Computed values

(010) Sc2In2GaN5 surface (space group #71), d_slab = 6.8 Å by sX-LDA → valence band maximum below the vacuum level 4.66 eV
NaGaO2, (010) film, about 7 Å thick, with Ag for the outermost Na by r²SCAN → valence band maximum below the vacuum level 5.95 eV
(100) CsLiCl2 surface (space group #129), d_slab = 12.1 Å by HSE → valence band maximum below the vacuum level 7.09 eV
(11-20) InAl3P2As2 surface (space group #160), d_slab = 10.0 Å by GGA-PBEsol → valence band maximum below the vacuum level 5.41 eV
BSe (boron monoselenide) (space group #160), sheet, 1 layer thick by rev-vdW-DF2 → valence band maximum below the vacuum level 5.84 eV
(11-20) ZnWN2 surface (space group #194), d_slab = 5.8 Å by r2SCAN+SOC → valence band maximum below the vacuum level 3.88 eV
SnGeTe2 (space group Fdd2), (100) surface, 10.8 Å film by GGA-PBEsol → valence band maximum below the vacuum level 4.53 eV
(11-20) InGa4P5 surface (space group #160), d_slab = 7.8 Å by GGA-PBEsol → valence band maximum below the vacuum level 5.35 eV
CsK2AsO4 (space group I-42m), (100) surface, 6.4 Å film by r²SCAN → valence band maximum below the vacuum level 4.30 eV
(11-20) RbCrVCl6 surface (space group #149), d_slab = 9.3 Å by GGA-PBEsol → valence band maximum below the vacuum level 4.88 eV
Ca2SCl2 (space group #166), sheet, number of layers: 3 by TASK → valence band maximum below the vacuum level 7.55 eV
(001) scheelite-type rubidium perrhenate surface, d_slab = 6.5 Å by AM05 → valence band maximum below the vacuum level 7.24 eV
(100) Ba2InO3Br surface (space group #129), d_slab = 6.4 Å by N12-SX → valence band maximum below the vacuum level 5.03 eV
BaSnO3 (space group C2/c), (010) surface, 10.4 Å film by r²SCAN → valence band maximum below the vacuum level 4.36 eV; vs experimental value: BaSnO3 (Pm-3m): ionisation energy = 7.01 eV
(010) Al3PAs2 surface (space group #44), d_slab = 17.9 Å by LDA → valence band maximum below the vacuum level 5.60 eV
(11-20) NaBeSb surface (space group #194), d_slab = 8.3 Å by GGA-PBEsol → valence band maximum below the vacuum level 4.63 eV
Ga3N2P (space group C2), (100) surface, 15.2 Å film by r²SCAN → valence band maximum below the vacuum level 5.79 eV
ScAgP2Se6 (space group P-31c), sheet, 3 layers by HSE06+D3 (remark: doubtful: the cell may not be fully relaxed) → valence band maximum below the vacuum level 6.35 eV
(010) In3P2As surface (space group #9), d_slab = 6.3 Å by HSE → valence band maximum below the vacuum level 5.53 eV
Mg2Pb2SnS5 (space group R-3m), (11-20) surface, 5.9 Å film by HSE → valence band maximum below the vacuum level 4.35 eV
(100) Cs2SnCl4Br2 surface (space group #139), d_slab = 15.0 Å by HSEsol → valence band maximum below the vacuum level 7.76 eV
Hf3S3Se2Te (space group #8), sheet, 1 layer thick by HSE06+D3 → valence band maximum below the vacuum level 5.49 eV
(110) NaPoSe2 surface (space group #141), d_slab = 8.4 Å by AM05 → valence band maximum below the vacuum level 4.26 eV
(010) Ga3Al2P4Sb surface (space group #44), d_slab = 7.9 Å by HSE → valence band maximum below the vacuum level 5.16 eV
(10-10) Pb4Cd2Se5Te surface (space group #164), d_slab = 11.0 Å by GGA-PBEsol → valence band maximum below the vacuum level 5.07 eV
(010) Ta2SnO6 surface (space group #12), d_slab = 7.7 Å by HSE → valence band maximum below the vacuum level 6.23 eV
TiSn2S6 (space group P-31m), sheet, 1 layer by rev-vdW-DF2 → valence band maximum below the vacuum level 6.86 eV
KAuS3 (space group C2/c), (001) surface, 6.9 Å film by HISS → valence band maximum below the vacuum level 5.87 eV
(010) GaAl2P3 surface (space group #36), d_slab = 10.0 Å by HISS+SOC → valence band maximum below the vacuum level 6.30 eV
ZrS2 (zirconium disulfide), sheet by optB86b-vdW → valence band maximum below the vacuum level 6.58 eV
(11-20) Ga4AlP5 surface (space group #160), d_slab = 5.8 Å by GGA-PBEsol → valence band maximum below the vacuum level 5.46 eV
Tl2Se3 (thallium(III) selenide) (space group #15), (010) surface plane, d_slab = 6.3 Å by HSE → valence band maximum below the vacuum level 4.87 eV